Calculated properties

formula  system  method  remark  result
Cl on O's site in amorphous InGaZnO4 (cooled at 3 K/ps)  at an O site originally bonded to Ga at 1.84 Å, In at 2.06 Å, In at 2.12 Å, Fermi level at the conduction band minimum, against ½Cl2 and ½O2  HSE06  a learned potential made the glass; not checked against measurements; one site in one model; the ion has left its site, so it's more like an interstitial near a neutral vacancy; includes a lasting rearrangement of the glass  formation energy at charge -1 3.74 eV
Al(N(CH3)2)I adsorbed on Al/Sc-terminated Al3Sc(111)  -  optB88-vdW//rev-vdW-DF2  the same calculation in rev-vdW-DF2 missed its lab check  formation energy relative to Al(s), CH4(g), NH3(g), HI(g) and H2(g) -1.16 eV